r2SCAN gives Y₆SiP₂Se₃ in C2/m a lightness (L*) of 59, a color coordinate a* of 1, a b* of 0.00 and a CIE 1976 a,b chroma of 1.

r2SCAN+rVV10 gives Tb₂PmK₃Se₆ in C2/m an electron effective mass mn* (density of states) of 1.3 m₀, an effective density of states in the conduction band at room temperature of 3.9e+19 cm⁻³, an energy separation between the two lowest conduction bands of 0.37 eV, an effective hole mass of 0.70 m₀, a hole density-of-states effective mass of 1.3 m₀ and a Nv at room temperature of 3.9e+19 cm⁻³.

r2SCAN+rVV10 gives AuInS2 in I-42m a B0 of 28 GPa.

r2SCAN gives ZnTiSc₂ in P4/mmm an average Bader charge of Sc of 1.21 e, an average Bader charge of Ti of -0.96 e and an average Bader charge of Zn of -1.47 e.